| Compound | Space group | Case | Functional | Remark | Result |
|---|---|---|---|---|---|
| alpha-GeSe | Pnma | -1% uniaxial strain along [010] | LDA | - | minimum optical phonon frequency ω_min at the Γ point (imaginary modes negative) 33.92 1/cm |
| rubidium hexafluoroiridate(V) (RbIrF6) | R-3m, No. 166 | - | r2SCAN | - | minimum optical phonon frequency ω_min at the Γ point (imaginary modes negative) -174.2 1/cm |
| BaAs2B2O7 | R32, No. 155 | lattice parameters set to BaSb2B2O7 values | PBEsol | - | minimum optical phonon frequency ω_min at the Γ point (imaginary modes negative) 60.52 1/cm; average electronic part of the relative permittivity 3.583; isotropically averaged refractive index n(λ → ∞) 1.893; optical anisotropy Δn (n_e − n_o) -0.148 |
| AlGa5P2As4 | R3, No. 146 | uniaxial [1-100] strain of +1.2% | PBEsol | - | minimum optical phonon frequency ω_min at the Γ point (imaginary modes negative) 60.84 1/cm |
| AgAuCl6 | R-3, No. 148 | -1.5% (0001) biaxial strain | HSE06 | - | minimum optical phonon frequency ω_min at the Γ point (imaginary modes negative) 57.45 1/cm |
| CaB2TiO6 | R-3c | - | HSE06 | - | minimum optical phonon frequency ω_min at the Γ point (imaginary modes negative) 68.53 1/cm |
| In4AsPSb2 | I-4 | +1% uniaxial strain along [001] | PBEsol | - | minimum optical phonon frequency ω_min at the Γ point (imaginary modes negative) 43.63 1/cm |
| Ba3B2Sn3O12 | P-62m, No. 189 | - | PBEsol | - | minimum optical phonon frequency ω_min at the Γ point (imaginary modes negative) 55.00 1/cm; average electronic part of the relative permittivity 3.925; isotropically averaged refractive index n(λ → ∞) 1.981; optical anisotropy Δn (n_e − n_o) -0.019 |
| TlAlPAs | P-4m2 | - | PBEsol | - | minimum optical phonon frequency ω_min at the Γ point (imaginary modes negative) 35.08 1/cm |
| ordered Ge0.8Sn0.2S0.2Se0.8 | R3m, No. 160 | under uniaxial strain of +2.25% in the [1-100] direction, other dimensions fixed | r2SCAN | - | minimum optical phonon frequency ω_min at the Γ point (imaginary modes negative) 31.26 1/cm |
| indium(II) telluride (InTe) | R3m, No. 160 | -4.5% (0001) biaxial strain | rev-vdW-DF2 | - | minimum optical phonon frequency ω_min at the Γ point (imaginary modes negative) 31.79 1/cm |
| CuPtAgAl | F-43m | - | BLYP | - | minimum optical phonon frequency ω_min at the Γ point (imaginary modes negative) 101.7 1/cm |
| Ga3InBP5 | R3m, No. 160 | - | MACE-MPA-0 (machine-learned potential) | - | minimum optical phonon frequency ω_min at the Γ point (imaginary modes negative) 47.06 1/cm |
| AlCoSi | P21/m, No. 11 | P = 9 GPa | PBEsol | - | minimum optical phonon frequency ω_min at the Γ point (imaginary modes negative) 183.8 1/cm |
| In5Sb3Te3 | Pmm2, No. 25 | - | PET-OMat-S (machine-learned potential) | - | minimum optical phonon frequency ω_min at the Γ point (imaginary modes negative) 22.46 1/cm |
| Nb2V2CN3 | Pm | - | PBEsol | - | minimum optical phonon frequency ω_min at the Γ point (imaginary modes negative) 109.4 1/cm |
| Sc2SiGeO7 | Cm | -2.25% biaxial strain in the (001) plane | r2SCAN | - | minimum optical phonon frequency ω_min at the Γ point (imaginary modes negative) 123.7 1/cm; average electronic part of the relative permittivity 3.460; isotropically averaged refractive index n(λ → ∞) 1.860 |
| ScCsGeBr6 | P312, No. 149 | +1.5% shear deformation between [11-20] and [0001] | r2SCAN | - | minimum optical phonon frequency ω_min at the Γ point (imaginary modes negative) 21.35 1/cm; average electronic part of the relative permittivity 3.357; isotropically averaged refractive index n(λ → ∞) 1.832 |
| Cs2NaIrCl6 | Fm-3m | - | r²SCAN+D3(BJ) | - | minimum optical phonon frequency ω_min at the Γ point (imaginary modes negative) 55.52 1/cm; average electronic part of the relative permittivity 3.128; isotropically averaged refractive index n(λ → ∞) 1.769; optical anisotropy Δn (n_e − n_o) 0.000 |
| PtSrTe | I41md, No. 109 | - | PET-OMat-S (machine-learned potential) | - | minimum optical phonon frequency ω_min at the Γ point (imaginary modes negative) 35.55 1/cm |
| BiCuSrS3 | Cmcm, No. 63 | - | PBEsol | - | minimum optical phonon frequency ω_min at the Γ point (imaginary modes negative) 39.38 1/cm; average electronic part of the relative permittivity 9.276; isotropically averaged refractive index n(λ → ∞) 3.046 |
| BiSbOS2 | P4/nmm, No. 129 | - | LDA | - | minimum optical phonon frequency ω_min at the Γ point (imaginary modes negative) -114.7 1/cm |
| Cs2AuF | R-3m | - | SevenNet-l3i5 (machine-learned potential) | - | minimum optical phonon frequency ω_min at the Γ point (imaginary modes negative) -30.63 1/cm |
| ZrIn2Al | I-4m2 | - | AM05 | - | minimum optical phonon frequency ω_min at the Γ point (imaginary modes negative) 81.71 1/cm |
| ZnAg2SiO4 | Pc, No. 7 | - | PBEsol | - | minimum optical phonon frequency ω_min at the Γ point (imaginary modes negative) 39.55 1/cm |
| rocksalt zinc monoxide | - | uniaxial [001] strain of -1% | PBEsol | - | minimum optical phonon frequency ω_min at the Γ point (imaginary modes negative) 220.8 1/cm |
| BaBi2O4 | R-3m | - | HSE06+D3 | - | minimum optical phonon frequency ω_min at the Γ point (imaginary modes negative) 41.06 1/cm |
| ordered GaP0.25As0.5Sb0.25 | I-4, No. 82 | uniaxial [110] strain of -3% | PBEsol | - | minimum optical phonon frequency ω_min at the Γ point (imaginary modes negative) 68.21 1/cm |
| ordered Cd0.5Hg0.25Zn0.25S | R3m, No. 160 | uniaxial [1-100] strain of +2% | HSE06 | - | minimum optical phonon frequency ω_min at the Γ point (imaginary modes negative) 28.67 1/cm |
| SnCl3Br | Pmn21, No. 31 | P = 4.5 GPa | rVV10 | - | minimum optical phonon frequency ω_min at the Γ point (imaginary modes negative) 40.35 1/cm |
| HgPdTl2Br6 | C2/m, No. 12 | - | r2SCAN | - | minimum optical phonon frequency ω_min at the Γ point (imaginary modes negative) 21.22 1/cm; average electronic part of the relative permittivity 4.681; isotropically averaged refractive index n(λ → ∞) 2.164 |
| Cr2SrC2 | I4/mmm, No. 139 | -1% (001) biaxial strain | HSE06 | doubtful | minimum optical phonon frequency ω_min at the Γ point (imaginary modes negative) 74.51 1/cm |